Calculated properties

C14H16Cu2N8S4 [P-1] | rVV10 | lowest optical-branch frequency at the BZ center (negative for an imaginary mode): 51.67 cm^-1
RhCo5MoTa [P4/mmm] | PBEsol | lowest optical-branch frequency at the BZ center (negative for an imaginary mode): 130.9 cm^-1
AlNiRu2 [P4/mmm] | PBEsol | lowest optical-branch frequency at the BZ center (negative for an imaginary mode): 56.39 cm^-1
Al3AsSeS2 [Cm] | optB88-vdW | lowest optical-branch frequency at the BZ center (negative for an imaginary mode): -264.5 cm^-1
Cu2Pt2Co [P-3m1] | EAM (force field) | lowest optical-branch frequency at the BZ center (negative for an imaginary mode): 45.49 cm^-1
silicon carbide (SiC) [P3m1] | r²SCAN | lowest optical-branch frequency at the BZ center (negative for an imaginary mode): 172.0 cm^-1 | direction-averaged optical dielectric constant: 6.584 | direction-averaged n(0): 2.566 | Δn (ne − no): 0.036 [measured: SiC (3C, F-43m): electronic permittivity 6.52 (index squared extrapolated to zero photon energy, refractive index extrapolation); SiC (moissanite, P63mc): size of the birefringence 0.043 (synthetic); SiC (wurtzite, P63mc): refractive index 2.648 (at 589.5 nm)]
TiCu2Ag2S4 [I-42m] | r²SCAN | lowest optical-branch frequency at the BZ center (negative for an imaginary mode): 46.61 cm^-1
Au5Nb3 [P4/mmm] | SevenNet-0 (machine-learned potential) | lowest optical-branch frequency at the BZ center (negative for an imaginary mode): 42.47 cm^-1